r2SCAN ΔSCF gives a Zn atom (with a share of the trapped electrons; neighbours O at 1.97, 2.13 and 2.17 Å; nearest metal In at 2.63 Å; 1.83 Å from the defect) at an O vacancy holding one H (charge -1; as H on metal; the missing O was bonded to 2 In, 1 Ga and 1 Zn; nearest metals Zn at 1.8 Å, In at 1.8 Å, Ga at 1.9 Å, In at 2.7 Å and Ga at 3.3 Å) in amorphous InGaZnO4 (cooled at 270 K/ps) (remark: not checked against measurements; a learned potential made the glass; it may ionize in a larger cell; metals trap two of the electrons, and in HSE06 such forms are almost never as stable as charge +1; includes a lasting rearrangement of the glass; without the cell's charged background, about 0.2 eV higher per unit of positive charge) a core-level Zn 2p binding-energy shift (relative to its element's mean in the defect-free film) of -0.07 eV.